Compound	Symmetry	System	Theory	C<sub>Q</sub>(¹⁴N) [MHz]	Spin-up minus spin-down electron count in the atom's Voronoi cell [electrons]
wurtzite AlN	P63mc	Mg on Al's site next to S on N's site, charge +1, spin 1/2, about Cs symmetry, nucleus: N with 4 Al at 1.87 to 1.90 Å, 2.92 Å from the atom with the most spin, mean of 2 alike	r²SCAN on HSE06 geometries	0.16	0.049